Computed values

compound	system	theory	remark	segregation energy from the film's middle (negative if favorable) [eV per La]
T-phase (P42/nmc) Hf₀.₅Zr₀.₅O₂ (101) film with 6 layers of metal ions and vacuum on both sides	indexed on a 3.6 × 3.6 × 5.2 Å cell, Hf and Zr in alternate planes, with 2 H2O taken up on each face, doped with 2 La for Hf and 1 O vacancy per 45 Å² cell, dopants in the outermost cation layer at the face with the higher vacuum level before doping	r²SCAN on r²SCAN+rVV10 geometries	the same calculation in r2SCAN+rVV10 missed its lab check; includes a lasting rearrangement of the host; the doped film is only metastable with the dopants in the middle	-0.536